Simulation summary

DFT (r2SCAN) run on N on O's site with added H near the interface of amorphous HfO2 on amorphous InGaZn4O7, 0.5 Å into the amorphous InGaZn4O7 from interface 1 (remark: one site in one model; shallow levels aren't counted; the passivant doesn't stay bonded at the defect; a nearby site is lower; a lower state of another sort isn't counted; includes a wider rearrangement of the stack; a more oxidized form may be more stable; its depth differs with its charge) finished: equilibrium charge state for EF = E_VBM of a-InGaZn₄O₇ = 6 e